Computed values

Formula & Space group & System & Method & Remark & Electron band mass [m0] \\
\hline
Sc5InN6 & C2/m & - & PBE & - & 0.33 \\
2H-SnS$_2$ & - & freestanding sheet, 3 layers & optB86b-vdW & - & 0.39 \\
Ta$_3$NbN$_4$O$_4$ & P1, No. 1 & - & LAK & doubtful & 1.89 \\
ordered InSe$_{0.5}$S$_{0.5}$ & P6$_3$mc, No. 186 & freestanding sheet, 3 layers & r2SCAN & - & 0.20 \\